Compound & Space group & Theory & Result & measured \\
\hline
Ti4N5H & I4 & r2SCAN & crystal density 4.69 g/cm^3; energy above the lowest-energy combination of other phases 27 meV atom⁻¹; atomization energy per atom 6.11 eV atom⁻¹; density of states at the Fermi level 0.19 per eV per atom & - \\
K2AlBrCl4 & Pbcm & r2SCAN+rVV10 & crystal density 2.16 g/cm^3; energy above the lowest-energy combination of other phases 51 meV atom⁻¹; atomization energy per atom 3.55 eV atom⁻¹ & - \\
Cu1 O8 Tc2 & P$\bar{1}$ & r2SCAN+U+rVV10 & crystal density 4.11 g/cm^3; energy above the lowest-energy combination of other phases -59 meV atom⁻¹ & - \\
orthorhombic LuFeO$_{3}$ & - & r2SCAN+U & crystal density 8.44 g/cm^3; energy above the lowest-energy combination of other phases -11 meV atom⁻¹ & density = 8.46 g/cm³ (single crystal, X-ray density, X-ray diffraction) \\
Co2 Hg2 O7 & Fd$\bar{3}$m & r2SCAN & crystal density 8.88 g/cm^3; atomization energy per atom 3.38 eV atom⁻¹; density of states at the Fermi level 0.395 per eV per atom & - \\
NiB2 & Pmmn & LDA & crystal density 5.86 g/cm^3; energy above the lowest-energy combination of other phases 187 meV atom⁻¹; density of states at the Fermi level 0.33 per eV per atom & - \\
La4 O9 Y2 & C2/m & r2SCAN & crystal density 6.10 g/cm^3; energy above the lowest-energy combination of other phases 19 meV atom⁻¹; atomization energy per atom 7.02 eV atom⁻¹ & - \\
silver metaantimonate & Pnn2 & r2SCAN & crystal density 6.70 g/cm^3; energy above the lowest-energy combination of other phases 44 meV atom⁻¹; atomization energy per atom 3.86 eV atom⁻¹ & - \\
Al3 Se6 Y1 & P$\bar{3}$1c & r2SCAN & crystal density 2.93 g/cm^3; energy above the lowest-energy combination of other phases -4 meV atom⁻¹; atomization energy per atom 4.31 eV atom⁻¹ & - \\
Ni2Pt & C2/m & r2SCAN & crystal density 13.88 g/cm^3; atomization energy per atom 5.02 eV atom⁻¹; density of states at the Fermi level 1.029 per eV per atom & - \\
Ba8Al12O25 & P-43m & HSE06 & crystal density 3.65 g/cm^3; energy above the lowest-energy combination of other phases 11 meV atom⁻¹ & - \\
Ga1 O8 Ti2 V1 & P2/c & r2SCAN+rVV10 & crystal density 4.79 g/cm^3; energy above the lowest-energy combination of other phases 14 meV atom⁻¹; atomization energy per atom 6.25 eV atom⁻¹ & - \\
Sr2NiIrO6 & Pmn21 & r2SCAN+U & crystal density 7.08 g/cm^3; energy above the lowest-energy combination of other phases 30 meV atom⁻¹ & - \\
Li3CdAsSe & R-3m & r2SCAN+rVV10 & crystal density 4.13 g/cm^3; energy above the lowest-energy combination of other phases 27 meV atom⁻¹; atomization energy per atom 2.96 eV atom⁻¹ & - \\
Mg1 S4 Sb2 & C2/m & r2SCAN & crystal density 3.51 g/cm^3; energy above the lowest-energy combination of other phases -11 meV atom⁻¹; atomization energy per atom 3.37 eV atom⁻¹ & - \\
Co3 Ni1 Si4 Y2 & P$\bar{4}$m2 & r2SCAN & crystal density 5.99 g/cm^3; energy above the lowest-energy combination of other phases -3 meV atom⁻¹; atomization energy per atom 5.36 eV atom⁻¹; density of states at the Fermi level 0.39 per eV per atom & - \\
C2 Ga1 Pb1 Zr4 & P$\bar{6}$m2 & r2SCAN & crystal density 7.76 g/cm^3; energy above the lowest-energy combination of other phases 35 meV atom⁻¹; atomization energy per atom 6.27 eV atom⁻¹; density of states at the Fermi level 0.26 per eV per atom & - \\
B4 W1 Y1 & Cmmm & r2SCAN+rVV10 & crystal density 8.28 g/cm^3; atomization energy per atom 6.97 eV atom⁻¹; density of states at the Fermi level 0.053 per eV per atom & - \\
Hg1 N28 Si14 W7 & P$\bar{6}$ & r2SCAN & crystal density 5.39 g/cm^3; energy above the lowest-energy combination of other phases 13 meV atom⁻¹; atomization energy per atom 6.18 eV atom⁻¹ & - \\
Ba23Sr6BeO30 & P1 & PBE0 & crystal density 5.72 g/cm^3 & - \\
NbSi2 & Cmcm & r2SCAN & crystal density 5.50 g/cm^3; energy above the lowest-energy combination of other phases 134 meV atom⁻¹; atomization energy per atom 5.65 eV atom⁻¹; density of states at the Fermi level 0.38 per eV per atom & NbSi2 (hexagonal, P6222): density = 5.7 g/cm³ (298 K) \\
Pr3CBr5 & C2/m & r2SCAN+rVV10 & crystal density 5.12 g/cm^3; energy above the lowest-energy combination of other phases 15 meV atom⁻¹ & - \\
Dy$_{2}$Hf$_{2}$O$_{7}$ pyrochlore & - & r2SCAN+rVV10 & crystal density 9.32 g/cm^3; energy above the lowest-energy combination of other phases 34 meV atom⁻¹ & - \\
Ba1 H6 K1 Lu1 & P$\bar{6}$m2 & r2SCAN+rVV10 & crystal density 4.64 g/cm^3; energy above the lowest-energy combination of other phases 41 meV atom⁻¹; atomization energy per atom 2.98 eV atom⁻¹ & - \\